Computed values

aqueous-phase Si–F scission of Si(OH)₃-F by the OH⁻ ion, +1 explicit H2O, [etchant] = 1 M, associative route by ωB97M-V/SMD//B3LYP-D4 (remark: this method missed its lab check; with so few waters the barrier may be far off) => gas-phase electronic contribution to ΔG‡ at 25 °C 13.3 kJ mol⁻¹, implicit-solvent correction to the activation free energy at 25 °C 31.6 kJ mol⁻¹, ZPE contribution to ΔG‡ at 25 °C -3.6 kJ mol⁻¹, thermal enthalpy part of the Gibbs energy barrier at 25 °C -3.2 kJ mol⁻¹, −TΔS contribution to ΔG‡ at 25 °C 7.6 kJ mol⁻¹
the aqueous cleavage of the Si-O bond of Si(OH)3-OGa(OH)2(H2O) (a cluster model of a silicate of Ga) by HF with H3O⁺, 3 further explicit waters, etchant at 1 mol/L, its parts already together, associative path by ωB97M-V/SMD//B3LYP-D4 (remark: this method missed its lab check; the metal has fewer neighbors than in many solids, so may react far more easily than its film; the metal may hold too few waters; forms with a further bridge, which can be much lower, were left out) => gas-phase electronic contribution to ΔG‡ at 25 °C 17.2 kJ mol⁻¹, implicit-solvent correction to the activation free energy at 25 °C 42.7 kJ mol⁻¹, ZPE contribution to ΔG‡ at 25 °C -4.8 kJ mol⁻¹, thermal enthalpy part of the Gibbs energy barrier at 25 °C -3.1 kJ mol⁻¹, −TΔS contribution to ΔG‡ at 25 °C 4.5 kJ mol⁻¹